bare a-InGaZnO4, N atom (bonded to 2 C and Zr, and to Ga of the surface) of intact adsorbed ZrCp(NMe2)3, at a coverage of 0.86/nm² | HSE06 ΔSCF on r2SCAN+rVV10 geometries (remark: its lab check passed, but had no case like this; one small patch, and a learned potential made the glass; at best metastable, as a reacted form is lower) | N 1s binding energy (referenced to the vacuum level of the adsorbate-free surface, calibrated to one measured line) 404.16 eV
a-SiO2 with 4.1 surface OH sites per nm², band of the C-C stretch of CH bonded to two C (mixed with the skeletal bend at CH bonded to two C; bend of CH bonded to two C; the 4th highest in wavenumber of 4 such; one mode per cell) at the reacting site after the step O-H* + SiPh(OMe)3 → O-SiPh(OMe)2* + MeOH, lateral cell size 1.5 nm² | DFT (PBEsol) (remark: not checked against measurements; one small patch, and a learned potential made the glass; the product may have lower forms; rough, from few k-points) | in-plane infrared intensity I_x + I_y per cell 2.5 km/mol
Ru(0001) (clean surface), C atom (in C2H6Al; bonded to 3 H and Al) of the adsorbed product of the step AlMe3 → AlMe2* + Me*, at a coverage of 0.99/nm² | r2SCAN+rVV10 (remark: the product may have lower forms) | length of the C–H bond 1.09 Å | length of the C–Al bond 1.95 Å | height z (z = 0 at the top heavy atom of the adsorbate-free surface) 3.8 Å
fluorinated (-111) face of monoclinic-phase HfO2 carrying 18.3 fluorine atoms per square nanometer, C atom (bonded to H and 2 O) of intact adsorbed HCOOH, at a coverage of 0.76/nm² | r2SCAN on r2SCAN+rVV10 geometries (remark: the surface is metastable, as it has a lower form; a bond of the surface opens) | Q_Bader of C (ground state) 1.66 e